{"compound": "reaction COH* → OH* + C* on RuAl(110)", "method": "non-spin-polarized r²SCAN+rVV10//rev-vdW-DF2", "remark": "the same calculation in rev-vdW-DF2 missed its lab check; these minima needn't be the lowest", "forward barrier from the local minimum just before the transition state [eV]": 0.926, "reverse barrier from the local minimum just after the transition state [eV]": 1.385}
{"compound": "the reaction NH3* + O* → NH2* + OH* on Rh(100)", "method": "non-spin-polarized r²SCAN+rVV10//rev-vdW-DF2", "remark": "the same calculation in rev-vdW-DF2 missed its lab check; these minima needn't be the lowest", "forward barrier from the local minimum just before the transition state [eV]": 0.506, "reverse barrier from the local minimum just after the transition state [eV]": 0.005}
{"compound": "elementary step SiCl2N(CH3)2* → N(CH3)2* + SiCl2* on the (110) surface of CoSi2", "method": "non-spin-polarized r²SCAN+rVV10//rev-vdW-DF2", "remark": "the same calculation in rev-vdW-DF2 missed its lab check; these minima needn't be the lowest", "forward barrier from the local minimum just before the transition state [eV]": 0.357, "reverse barrier from the local minimum just after the transition state [eV]": 0.830}
{"compound": "reaction AlBrI* → AlBr* + I* on D023-ZrAl3(110)", "method": "non-spin-polarized r²SCAN+rVV10//rev-vdW-DF2", "remark": "the same calculation in rev-vdW-DF2 missed its lab check; these minima needn't be the lowest", "forward barrier from the local minimum just before the transition state [eV]": 0.153, "reverse barrier from the local minimum just after the transition state [eV]": 0.142}
{"compound": "the reaction HfH(NH)* → Hf(NH)* + H* on HfN(100)", "method": "non-spin-polarized r²SCAN+rVV10//rev-vdW-DF2", "remark": "the same calculation in rev-vdW-DF2 missed its lab check; these minima needn't be the lowest", "forward barrier from the local minimum just before the transition state [eV]": 1.105, "reverse barrier from the local minimum just after the transition state [eV]": 0.254}
{"compound": "splitting of SiBr3Cl* into SiBr2Cl* and Br* on the HfSi(210) facet", "method": "non-spin-polarized r²SCAN+rVV10//rev-vdW-DF2", "remark": "the same calculation in rev-vdW-DF2 missed its lab check; these minima needn't be the lowest", "forward barrier from the local minimum just before the transition state [eV]": 0.199, "reverse barrier from the local minimum just after the transition state [eV]": 1.445}
{"compound": "reaction Pt(Cp)* → Pt* + (Cp)* on Pt(111)", "method": "non-spin-polarized r²SCAN+rVV10//rev-vdW-DF2", "remark": "the same calculation in rev-vdW-DF2 missed its lab check; these minima needn't be the lowest", "forward barrier from the local minimum just before the transition state [eV]": 0.335, "reverse barrier from the local minimum just after the transition state [eV]": 0.216}
{"compound": "the reaction HCOOH* + F* → HCOO* + HF* on Ir(100)", "method": "non-spin-polarized r²SCAN+rVV10//rev-vdW-DF2", "remark": "the same calculation in rev-vdW-DF2 missed its lab check; these minima needn't be the lowest", "forward barrier from the local minimum just before the transition state [eV]": 0.059, "reverse barrier from the local minimum just after the transition state [eV]": 0.021}